- Ca4TeSF4 (space group Cmmm, orthorhombic): GGA-PBEsol (remark: doubtful: it relaxed to a cell whose proportions differ from the given one's by over 8%) bulk modulus 64 GPa
- TiTe (space group P4/nmm), neutral Ti interstitial, 32-atom cell: r2SCAN+D3(BJ) largest shift of a host atom 0.237 Å
- Cs4Sn3PbBr12 (space group I4/m): r²SCAN mean electron effective mass 0.18 m_e
- K2TlPO4 (space group Imm2), (100) surface, 14.2 Å film: HSE electron affinity 2.3 eV
- Co2AlSi2 (space group P-3m1, trigonal), substitutional iridium impurity at the cobalt site, on 1 of 18 sublattice sites: optB86b-vdW (remark: doubtful: it includes the strain energy of another functional's geometry) substitution energy 0.2 eV
- Rb3KAg2P2 (space group Pm, monoclinic), neutral vacant potassium site, simulation box of 32 atoms: r²SCAN net spin moment of the cell 1 μB, largest spin moment on one atom 0.099 μB
- Sc2InN (space group P63/mmc): r2SCAN+SOC (remark: doubtful: it includes the strain energy of another functional's geometry) formation energy -1.4 eV/atom
- BaNi2Al9 (space group P6/mmm, hexagonal), substitutional iron impurity at the aluminum site (2-fold site), on 1 of 18 sublattice sites: LDA density of states within about 0.4 eV of the Fermi level 0.405 states/eV per atom, spin polarisation near the Fermi level -27.68 %, net spin moment of the cell 2.324 μB, largest spin moment on one atom 2.145 μB
- Hf4Zr4C4N (space group C2/m): HSE (remark: doubtful: the average over energy may be far from the value at the Fermi level itself, and can even change the other way) density of states within about 0.4 eV of the Fermi level 0.267 states/eV per atom
- (11-20) Ni3Fe surface (space group R-3m, rhombohedral), 6.2 Å slab: HSE (remark: doubtful: it includes the strain energy of another functional's geometry) surface energy 1.5 J/m2
- (010) NbV2C surface (space group Cmcm, orthorhombic), 13.2 Å slab: HSE work function 3.9 eV
- Ag4Cu3Ni2 (space group C2/m): PET-OMat-S (machine-learned potential) bulk modulus 119 GPa
- AgInSe2 (space group R-3m, rhombohedral), substitutional tin impurity at the indium site, on 1 of 7 sublattice sites: AM05 (remark: doubtful: it includes the strain energy of another functional's geometry) substitution energy 0.0 eV
- In5Al3P7As (space group R3m, rhombohedral), neutral vacant indium site (site 2 of 5), simulation box of 64 atoms: r2SCAN+D3(BJ)-ATM (remark: doubtful: the moment doesn't fit the electron count, so bands are partly filled on this k-mesh) net spin moment of the cell 1.16 μB, largest spin moment on one atom 0.471 μB
- (100) Mn2Fe3Ni2 surface (space group C2/m, monoclinic), 14.8 Å slab: GGA-PBEsol (remark: not the ground state; doubtful) mean distance to the nearest neighbour 2.371 Å, distance between the film's outermost nuclei 13.98 Å, shortest distance between two atoms 2.322 Å
- MgHfPt2SbAs (space group Fdd2): optB88-vdW (remark: doubtful: it includes the strain energy of another functional's geometry) energy of mixing from MgHfPt2Sb2 and MgHfPt2As2 in the I-42d structure 14.30 meV/atom
- (11-20) WC-type TaN surface, 5.9 Å slab: GGA-PBEsol theoretical band gap 0.0 eV; vs measured: bulk TaN (ε, hexagonal, P-62m): band gap 0 eV (a metal, no gap)
- TiNbRu2 (space group P4/mmm, tetragonal): HSE density of states within about 0.4 eV of the Fermi level 0.591 states/eV per atom
- Mg3Cd2Zn3O8 (space group P3m1, trigonal): r²SCAN theoretical widest gap near the Fermi level 1.083 eV, theoretical gap between filled and empty levels 1.083 eV
- MgZnO2 (space group Cmmm), N substituting for O (site 3 of 4), 1 in 12: GGA-PBEsol (remark: doubtful: the moment doesn't fit the electron count, so bands are partly filled on this k-mesh) net spin moment of the cell 0.776 μB, largest spin moment on one atom 0.293 μB
- Rb2KRhF6 (space group Fm-3m, cubic): HISS theoretical smallest direct gap 6.073 eV
- LiCaAs, (001) surface slab, roughly 8 Å in thickness, outermost Ca sites occupied by Sr: SOGGA electron affinity 1.7 eV
- (001) YPdGe2 surface (space group Cmcm, orthorhombic), 4.3 Å slab: GGA-PBEsol density of states within about 0.2 eV of the Fermi level 0.887 states/eV per atom
- MgY5Sc4 (space group P4/mmm, tetragonal), neutral magnesium interstitial, 40-atom host supercell, chemical potentials taken from the elemental phases: BEEF-vdW (remark: doubtful: it includes the strain energy of another functional's geometry) formation energy 1.9 eV